DFT results

compound & space group & theory & 4d orbital population per Ru atom (occupied states) & normalized first moment of the occupied Ru 4d projected density of states about E$_F$ [eV] & 3p orbital population per Si atom (occupied states) & normalized first moment of the occupied Si 3p projected density of states about E$_F$ [eV] \\
\hline
Ca$_2$RuSi$_2$ & C2/m & DFT (r2SCAN) & 7.7 & -2.40 & 3.3 & -2.59 \\